Computed values

TiNi2Al3 (P-3m1) by DFT-LDA → electronic density of states near the Fermi level (within about 0.2 eV) 0.826 states/eV per atom
RuPbO4(100) surface (P-42_1m), 7.1 Å film by GGA-PBE → electronic density of states near the Fermi level (within about 0.2 eV) 0.477 states/eV per atom
Ni2MgSn (Fm-3m), (110) surface, 12.9 Å film by GGA-PBE → electronic density of states near the Fermi level (within about 0.2 eV) 0.514 states/eV per atom
Pd2CaAs2(100) surface (I4/mmm), 8.6 Å film by r²SCAN (remark: doubtful) → electronic density of states near the Fermi level (within about 0.2 eV) 0.407 states/eV per atom
Fe2PBr (P4mm), 2D sheet, 3 layers by DFT-LDA → electronic density of states near the Fermi level (within about 0.2 eV) 0.713 states/eV per atom, spin polarisation near the Fermi level -23.10 %, maximum site-projected spin moment 2.296 Bohr magnetons
Sn3Au (P4/mmm) by PW91 (remark: doubtful) → electronic density of states near the Fermi level (within about 0.2 eV) 0.526 states/eV per atom, mean Fermi speed 9.537 10⁵ m/s
Ag2NiSn (Pmn21) by r²SCAN → electronic density of states near the Fermi level (within about 0.2 eV) 0.431 states/eV per atom
L11 PdPt(11-20) surface, 9.6 Å film by DFT-LDA → electronic density of states near the Fermi level (within about 0.2 eV) 1.917 states/eV per atom
MoPAs(010) surface (Cmc2_1), 5.8 Å film by r²SCAN → electronic density of states near the Fermi level (within about 0.2 eV) 0.690 states/eV per atom
CoNiSi (Pnma), (001) surface, 10.5 Å film by DFT-LDA → electronic density of states near the Fermi level (within about 0.2 eV) 0.931 states/eV per atom
Sn2CuCo (P-3m1) by GGA-PBE → electronic density of states near the Fermi level (within about 0.2 eV) 0.635 states/eV per atom
ordered Sn0.5Ge0.5 (P6_3mc) by GGA-PBEsol (remark: doubtful) → electronic density of states near the Fermi level (within about 0.2 eV) 0.044 states/eV per atom